DFT results

1. Sr$_3$Sn$_2$O$_7$(001) (Cmcm, no. 63), top layer a half layer of O, then Sr$_3$Sn$_2$O$_3$, from the bulk band edges: r²SCAN electron affinity (EA) 3.56 eV
2. α-NaFeO2-type SrHfN$_2$(10-11), top layer a half layer of Sr, then N, from the bulk band edges: r²SCAN (remark: The ionisation energy lies outside the usual range, so it may be wrong) electron affinity (EA) 1.12 eV
3. manganese(II) phosphate(10-2) (P2$_1$/c, no. 14), top layer O, then MnO, from the bulk band edges: HSE electron affinity (EA) 2.62 eV
4. marinite lithium manganese sulfate(011), top layer O, then Li, O, S and O, from the bulk band edges: HSE electron affinity (EA) 1.63 eV